DFT results

According to RPBE//r2SCAN+rVV10, the reaction O-Ta(NMe2)4* + H2O → O-Ta(NMe2)3(OH)* + HNMe2 (co-reactant's ligand exchange; following O-H* + Ta(NMe2)5 → O-Ta(NMe2)4* + HNMe2; the grafted Ta is bonded to one O of the surface) on SiO2(101) surface (α-cristobalite) bearing 4.9 OH/nm² as single silanols (A = 1.63 nm² per surface cell) (remark: r2SCAN+rVV10 missed its lab check on barriers) has a transition-state energy relative to the adsorbed state of 0.62 eV, an apparent activation energy (TS relative to the separated reactants) of 0.28 eV, a reverse barrier height with respect to the products in their adsorbed state of 1.17 eV and an energetic span δE, max(Ej − Ei) with state j after state i, desorption included of 0.62 eV. According to DFT (PBEsol), fluorite-type PtSn2 has a lattice parameter along the a axis of 6.455 Å. When it is measured, a = 6.425 Å (fluorite type). According to r2SCAN-D4//ωB97X-D3(BJ), the reaction SnH(SiH3)(g) + e⁻ → Sn(SiH3)⁺(g) + H⁻(g) + e⁻ (remark: not checked against measurements) has a thermochemical threshold at 0 K of 9.09 eV. At the PBEsol on r2SCAN geometries level, a Li_{Ru} center in RuAl (ruthenium monoaluminide) (No. 221) (remark: not checked against measurements) shows a heat of solution of lithium (references: bulk Li and bulk Ru) of 0.56 eV. At the transition-state theory on rev-vdW-DF2//r2SCAN+rVV10 level, tetrakis(ethylmethylamido)hafnium adsorbed on clean Pt(111) (surface cell area 1.07 nm², p = 10 Pa) (remark: this method missed its lab check on desorption; crowded by its periodic images; its electronic state is in doubt) shows a log10(equilibrium coverage) of the molecularly adsorbed species at 250 °C, as a fraction of sites and with reactions neglected of 0.0. At the HSE06 hybrid DFT level, interstitial H in loosely packed, low-density amorphous InGaZnO4 (4.75 g/cm³) (168-atom supercell, sample 2, EF at the CBM, referenced to ½H2) (remark: a learned potential made the glass; not checked against measurements; includes a lasting rearrangement of the glass) shows a formation energy of a hydroxyl with two nearby trapped electrons at the most stable site in charge state -1 of -0.68 eV. At the r2SCAN meta-GGA level, ordered Y-for-Ga substitution (1 per 8 Ga sites) in GaAs (gallium monoarsenide) (No. 216) (cell formula Ga7YAs8, SG F-43m, charge 0, tensile axis [111], other σij = 0) shows a deformation energy ΔE at 1% strain in tension of 0.7 meV/atom, a deformation energy ΔE at 2.5% strain in tension of 4.1 meV/atom, a deformation energy ΔE at 5% strain in tension of 16.5 meV/atom, a deformation energy ΔE at 7.5% strain in tension of 36.4 meV/atom, a deformation energy ΔE at 10% strain in tension of 62.3 meV/atom and a deformation energy ΔE at 12.5% strain in tension of 91.6 meV/atom. According to transition-state theory on HSE06-D3(BJ)//r2SCAN+rVV10 with a ωB97M-V cluster correction, the etch step (*Si)(*SiH)2SiH + HF(g) → (*Si)(*SiH)SiHF + *SiH2 (HF breaking the Si-Si chain bond) on H/Si(110) at a coverage of one H on every top-layer Si atom (simulation cell of 1.25 nm²) (remark: r2SCAN+rVV10 missed its lab check on barriers) has a log₁₀ of the barrier-crossing rate (s⁻¹ per free site) from the gas phase at 25 °C and 1 Torr of -28.7, a log₁₀ of the barrier-crossing rate (s⁻¹ per free site) from the gas phase at 250 °C and 1 Torr of -14.9, a log₁₀ of the barrier-crossing rate (s⁻¹ per free site) from the gas phase at 600 °C and 1 Torr of -7.4 and a log10 of the forward rate constant (s⁻¹) at 25 °C, starting from the adsorbed reactant of -21.7. According to CCSD(T)//ωB97X-D3(BJ), dissociative ionization of gas-phase CoHCl2 by electron impact to give CoCl2⁺ + H + 2e⁻ (remark: not checked against measurements; spin-contaminated) has a thermochemical threshold at 0 K of 11.85 eV. At the ωB97X-D3(BJ) level, the product complex of the gas-phase ligand exchange Cu(acac)2 + Zn(C2H5)2 → Cu(C2H5)(acac) + Zn(C2H5)(acac) (doublet; acac: acetylacetonate) shows a length of the Cu–O bond that is cleaved in the reaction of 2.12 Å, a Mayer bond order of the reaction's scissile Cu–O bond of 0.26, a length of the Zn–C bond that is cleaved in the reaction of 4.72 Å, a Mayer bond order of the reaction's scissile Zn–C bond of 0.00, a r_Cu–C (bond formed during the reaction) of 1.96 Å and a Mayer bond order (MBO) of the Cu–C bond created during the reaction of 0.94. At the r2SCAN+rVV10//rev-vdW-DF2 level, the reaction MoF4* → MoF3* + F* on Si-terminated tetragonal MoSi2(112) (remark: this method puts whole depositions too far uphill) shows an energy change of the surface reaction, each species adsorbed on its own of -0.86 eV. At the r2SCAN+rVV10 level, the reaction SiMe3(OMe) → SiMe3* + OMe* (with further changes of bonds; SiMe3(OMe) = methoxytrimethylsilane) on a-HfO2 with an OH site density of 6.7 sites/nm² (A = 1.19 nm² per cell) (remark: one patch of a glass that a learned potential made) shows a dTS(Si–O) of the bond formed in the reaction of 2.00 Å, a dTS(O–Hf) of the bond formed in the reaction of 2.10 Å, a Si–O separation at the saddle point for the bond that breaks of 2.41 Å and a TS imaginary frequency (lower bound) of 62 cm⁻¹.